First-principles data

When Zr2Ni2Si in Immm is calculated with PET-OMat-S (machine-learned potential), the formation energy is -0.67 eV per atom.